Simulation summary

With DFT (PBEsol), we obtain for the fcc Ag Σ9 (221)/[11̄0] symmetric tilt GB with Ga substituted for Ag (Ga boundary coverage Γ = 1/(0.51 nm²), extension normal to the boundary at 0 K with the in-plane lattice clamped, bicrystal with 80 sites, least width 5.8 Å and 14 Å between adjacent boundaries) (remark: not checked against measurements) a last normal stress before it first gives way of 8.8 GPa.